Calculated properties

formula; space group; case; functional; remark; result
rock salt SSr; -; N(S), in the growth regime where the defect forms most readily; r2SCAN+rVV10 with HSE06 band edges; -; formation energy at the VBM for charge state +3 -0.19 eV
AuLaPd2; P4/mmm, No. 123; -; r²SCAN; -; "main component V_zz of the EFG tensor at Au -19.3 ×10²¹ V/m²; Au-site field-gradient asymmetry parameter 0.00; Au quadrupolar coupling magnitude 255 MHz; highest Au NQR frequency 127 MHz"
ML WSSe (S side down) on a Pd (110) electrode; -; -; r2SCAN+rVV10; -; change in E_vac after adding the 2D layer -0.703 eV
LaO8RbW2; C2/m, No. 12; Nb(W), Wyck. 4h, x/a = 0, y/b = 0.34, z/c = 0.5, allowed chemical potentials that minimize the defect's E_f; r2SCAN with HSE06 band edges; -; "formation energy at the VBM for charge state +2 0.06 eV; formation energy at the VBM for charge state 0 1.75 eV; formation energy at the VBM for charge state -1 3.02 eV"
CaCl8CsFe2; C2/m, No. 12; -; HSE; -; "maximum magnitude of the atomic-sphere moment μ(Fe) 4.07 μB; maximum magnitude of the atomic-sphere moment μ(Cl) 0.19 μB"
AuLa2Te4; P21/m, No. 11; Mössbauer hyperfine parameters of 197Au; r2SCAN+rVV10; -; "quadrupole splitting (QS) at the Au site 1.75 mm/s; main component V_zz of the EFG tensor at Au 16.1 ×10²¹ V/m²; Au-site field-gradient asymmetry parameter 0.41"
EuHgSn; P63mc, No. 186; -; r²SCAN; -; "main component V_zz of the EFG tensor at Hg 12.9 ×10²¹ V/m²; Hg-site field-gradient asymmetry parameter 0.00"
LaNiOs; Imma, No. 74; Mössbauer hyperfine parameters of 189Os; r²SCAN; -; "Os Mössbauer quadrupole coupling constant e²qQ -13.92 mm/s; main component V_zz of the EFG tensor at Os -19.6 ×10²¹ V/m²; Os-site field-gradient asymmetry parameter 0.58"
O0.6667Hf0.1667Si0.1667 glass; -; Au(i), average over sites; HSE; "this method missed its lab check; a learned potential made the glass; often inside a band"; "ε_vert(+1→+2) − E_VBM -0.43 eV; vertical charge transition level below the CBM, charge +1 to +2 6.39 eV"
TaN on AlAs(001); -; -; r²SCAN; -; interface energy per unit area 0.21 J m⁻²
Ir2PdY5; I4/mcm, No. 140; Mössbauer hyperfine parameters of 193Ir; r²SCAN; -; "quadrupole splitting (QS) at the Ir site -2.82 mm/s; main component V_zz of the EFG tensor at Ir -17.9 ×10²¹ V/m²; Ir-site field-gradient asymmetry parameter 0.37"
AlIr2La2; C2/c, No. 15; -; r²SCAN; -; "Ir quadrupolar coupling magnitude 717 MHz; highest Ir NQR frequency 399 MHz"
Al2MnRu; P4/mmm, No. 123; -; r2SCAN + SOC; -; "m_orb(Mn) for M ∥ b 0.027 μB; orbital moment of Mn for a-axis magnetisation 0.020 μB"
AgCl6Cs2In double perovskite; Fm-3m, No. 225; cell and ions relaxed in r2SCAN+rVV10; G0W0@r2SCAN; -; calculated direct band gap 3.36 eV
Cl8Li3Np; R-3m, No. 166; -; r2SCAN+rVV10; -; "⟨q_Bader⟩(Li) 0.91 e; ⟨q_Bader⟩(Np) 2.37 e; ⟨q_Bader⟩(Cl) -0.64 e"
BiCeLi2Se4; P2/m, No. 10; -; r²SCAN; -; magnetic moment 0.0 μ_B/atom